{"formula": "Ge_3≡Ge• + H near the GeO2/Ge(001) interface", "case": "1.5 Å into the Ge from interface 2", "xc": "HSE06", "remark": "one site in one model; shallow levels aren't counted; a lower structure may be missing", "charge state of lowest formation energy over the whole Ge band gap [e]": 0.00}